Computed values

Compound  Symmetry  System  Functional  Remark  Result
HfNbSi$_8$Ta$_6$  #38  -  LDA (VWN)  doubtful: it includes the strain energy of another functional's geometry  energy of mixing from NbTa3Si4 and HfTa3Si4 in the Pmm2 structure 0.511 meV/atom
Al$_3$Ga$_2$  #12  (010) surface plane, 5.9 Å film  PBE  doubtful  density of states within about 0.2 eV of the Fermi level 0.372 states/eV per atom
F$_3$In  #167  tin atom occupying an indium lattice site (Sn$_\text{In}$), 12.5% Sn  r2SCAN  doubtful  net spin moment of the cell 0.481 μB; largest spin moment on one atom 0.072 μB
HfTi2  -  (100) film, about 7 Å thick ({111} on the underlying cubic axes)  r2SCAN  -  density of states within about 0.2 eV of the Fermi level 1.663 states/eV per atom
HfSi$_8$Ta$_3$Ti$_4$  #25  -  PBE  -  density 7.528 g/cm³; mean distance to the nearest neighbour 2.609 Å; lattice constant a 3.560 Å; lattice constant b 7.569 Å; lattice constant c 9.311 Å; mean distance from Ti to its 12 nearest neighbours 2.808 Å
InGaAlAs3  Imm2  (100) surface, 6.2 Å film  PBE  -  surface energy 0.60 J/m2
Bi$_4$S$_3$Se$_3$  #12  -  SevenNet-0+D3(BJ) (machine-learned potential)  -  bulk modulus 43 GPa
2H-MoS$_2$  -  bismuth atom occupying a molybdenum lattice site (Bi$_\text{Mo}$), under +1% of biaxial strain in the (0001) plane, 1 in 8  PBE+D3(BJ)  -  largest spin moment on one atom 0.197 μB